MACE-MPA-0 (machine-learned potential) predicts that Ge2ZrHfO6 in P4/mmm has a volume of 14.1 Å³ per atom.
PBE+D3(BJ) predicts that Cs2ClBr in P4/mmm (+1.2% biaxial strain in the (001) plane) has a volume of 38.3 Å³ per atom.
r²SCAN gives a sheet of HfZrS4 (+1.5% biaxial strain in its plane) an energy relative to the unstrained cell of 5.110 meV/atom and a mean in-plane stress, positive in tension of 1.437 N/m.
PET-OMat-S (machine-learned potential) predicts that tetragonal MnNbN in I4_1md (remark: doubtful: it relaxed to a cell whose proportions differ from the given one's by over 8%) has a lowest optical phonon at the zone centre (negative if imaginary) of 114.5 cm⁻¹.